First-principles data

Crystal  Symmetry  System  Functional  Remark  Result
Si4O5N2 layer on Si(001)  -  Si dangling bond (backed by three Si, a centre of the Pb family) with added F near the interface, 0.9 Å into the Si from interface 1  DFT-r2SCAN  one site in one model; the site was built around H, so may be tight; a lower structure may be missing; not checked against measurements  binding energy (positive if bound) relative to a free F atom (charge 0 before and after) 5.28 eV; binding energy (positive if bound) relative to a free F atom (Fermi level at the VBM of Si) 5.28 eV; binding energy (positive if bound) relative to a free F atom (Fermi level at mid-gap of Si) 5.28 eV; binding energy (positive if bound) relative to a free F atom (Fermi level at the CBM of Si) 5.28 eV
Sn_Nb in NbSi2(10-12) (Si-terminated, site depth 4.1 Å)  -  -  RPBE on rescaled rev-vdW-DF2 geometries  the same calculation in rev-vdW-DF2 missed its lab check on pure metals  substitution energy (Sn taken from solid α-Sn, Nb returned to solid Nb) 4.60 eV
tetragonal (P42/nmc) ZrO2 doped with Si on 6.25% of the cation sites, plus uncompensated vacancies on 1.56% of the O sites  -  stress-free, one quasi-random Zr30Si2O63 cell  DFT-HSE06  not checked against measurements; the tetragonal cell is distorted, and is tetragonal only on average  computed band gap (counting any defect levels) 2.16 eV
the aqueous cleavage of the Si-Si bond of SiH(OH)-SiH2 in the ring SiH(OH)(SiH2)3 (a cluster model of amorphous silicon) by water  -  3 further explicit waters, in pure water, direct path with no adduct  DLPNO-CCSD(T)/CBS//B3LYP-D4 plus ωB97M-V/SMD solvation  this method missed its lab check  Gibbs energy of the reactant complex relative to the separated reactants (25 °C) 18.3 kJ/mol; Gibbs energy of the first transition state relative to the separated reactants (Si-O forms, Si-Si breaks and H transfer, 25 °C) 75.3 kJ/mol; Gibbs energy of the intermediate relative to the separated reactants (with the bond broken and a new group on the center, 25 °C) 37.5 kJ/mol; Gibbs energy of the second transition state relative to the separated reactants (2 H transfers, 25 °C) 41.4 kJ/mol; Gibbs energy of the product complex relative to the separated reactants (25 °C) -122.9 kJ/mol
heavily doped InGaZnO4 (R3m) in which 3.1×10²¹ titanium atoms per cm³ replace 25% of the indium atoms  -  crystal with Ga and Zn in separate layers, periodic array of neutral dopants, at the undoped r2SCAN lattice, no spin-orbit coupling  LAK on r2SCAN geometries  not checked against measurements; dopant states pin the Fermi level, so the carrier count is an estimate  mean energy of the second-lowest majority-spin Ti d level in the conduction band (above the valence band edge) 3.73 eV; bottom of the second-lowest majority-spin Ti d level in the conduction band (above the valence band edge) 3.55 eV; top of the second-lowest majority-spin Ti d level in the conduction band (above the valence band edge) 3.83 eV; filling of the second-lowest majority-spin Ti d level in the conduction band 0.0 %; share on Ti of the second-lowest majority-spin Ti d level in the conduction band 81 %
Ir(111), with a quarter layer of O in fcc hollows (2×2)  -  O atom (bonded to 3 Ir of the surface) of reacted N2O (split into N2 (on Ir) and O (on Ir)), coverage 0.98 per nm²  RPBE ΔSCF on r2SCAN+rVV10 geometries  other products may be lower  core-level O 1s binding energy (from the Fermi level, calibrated to one measured line) 529.98 eV
CoSi  P213, cubic  freestanding (100) thin film (t = 1.1 nm), 20 atomic layers, both faces Co/Si-terminated and cut 0.87 Å above the next Co/Si layer, with 5.2 F atoms/nm² adsorbed in an ordered layer on the top face, 300 K, current along the less conductive in-plane <100> axis  DFT-r2SCAN  not checked against measurements; magnetic here, unlike the bulk, perhaps spuriously; functionals differ widely on its moments  ballistic conductance per width (Fermi level shifted by -0.2 eV) 2.74 G₀/nm; ballistic conductance per width (Fermi level shifted by -0.1 eV) 2.82 G₀/nm; ballistic conductance per width (Fermi level shifted by +0.1 eV) 2.42 G₀/nm; ballistic conductance per width (Fermi level shifted by +0.2 eV) 2.93 G₀/nm
gallium-doped Hf0.5Zr0.5O2, monoclinic P21/c polymorph, 12.5% cation-site substitution, 3.12% of O sites vacant as compensation  -  stress-free, one quasi-random Hf14Zr14Ga4O62 cell  DFT (LDA)  not checked against measurements  energy relative to the polar Pca21 phase -40.6 meV per formula unit
GaN (wurtzite), Sc content 50% of cation sites  -  (0001) film at +2% biaxial strain, one quasi-random Ga24Sc24N48 cell, lowest unconstrained path found for polarization reversal in 48 formula units  HSE06 on r2SCAN+rVV10 geometries  not checked against measurements  switching barrier 44.3 meV per formula unit
gas-phase dissociation SiCpMe2⁻ → SiMe2 + Cp⁻  -  -  ωB97M-V//ωB97X-D3(BJ)  not checked against measurements  dissociation energy at 0 K 1.41 eV
amorphous HfO2 surface with an OH density of 6.7 nm⁻²  -  (cyclopentadienyl)tris(dimethylamido)hafnium adsorbed on a full inhibitor layer of pivalic acid (bound by tBuCOOH + OH* → C5H9O2* + H2O; 3.3 per nm²), less one molecule per cell,, 1.19 nm² cell  HSE06-D3(BJ)//r2SCAN+rVV10  not checked against measurements; one patch of a glass that a learned potential made  molecular adsorption energy (negative if bound) -1.16 eV
an isolated pair of neutral Ge and Sn atoms  -  lowest electronic state found, head-on collision, by centre-of-mass energy  scalar-relativistic PBE0  not checked against measurements  distance of closest approach (at 1 eV) 1.907 Å; distance of closest approach (at 3 eV) 1.806 Å; distance of closest approach (at 10 eV) 1.612 Å; distance of closest approach (at 30 eV) 1.382 Å; distance of closest approach (at 100 eV) 1.117 Å; distance of closest approach (at 300 eV) 0.890 Å
alpha-quartz SiO2  -  Mg atom occupying a Si lattice site (MgSi), net spin 1 μB at charge -1 and 0 μB at charge -2  HISS  this method missed its lab check  transition level above valence band (-1/-2) 3.70 eV; transition level below conduction band (-1/-2) 5.27 eV
CH2CH(a) → CH2C(a) + H(a) on the Ru(10-15) facet  -  -  optB88-vdW//rev-vdW-DF2  not checked against measurements  reaction energy (each species adsorbed separately) -0.68 eV
heavily Al-doped ZnO (P6₃mc) at a doping level of 8.8×10²⁰ cm⁻³ (2.08% of Zn replaced)  -  periodic array of neutral dopants, at the undoped r2SCAN lattice  DFT-r2SCAN  not checked against measurements  change from spin-orbit coupling in the Fermi level's depth in the band (undoped host with as many electrons in rigid bands) 0.000 eV
clean Mo(110)  -  ordered monolayer of the sulfonic acid C8H18O3S (R-SO3H → RSO3* + ½ H2, R = octyl), 4.77 molecules per nm², 1 per cell  optB88-vdW on rev-vdW-DF2 geometries  not checked against measurements; noisy by about 0.05 eV  work function of the uncoated surface 4.84 eV